DFT results

Task: estimate the r2SCAN result for Mg4Pd2Pt in R-3m.
Answer: DOS(EF) (with SOC) 0.36 per eV per atom

Task: estimate the r2SCAN result for MgNiIrGa in F-43m.
Answer: DOS(EF) (with SOC) 0.34 per eV per atom

Q: What does r2SCAN give for Hf3Zr3NiSn2 in P-62m?
A: The DOS(EF) (with SOC) is 0.76 per eV per atom.

Q: What does r2SCAN give for Ba6RhAu3 in P21/c?
A: The DOS(EF) (with SOC) is 0.66 per eV per atom.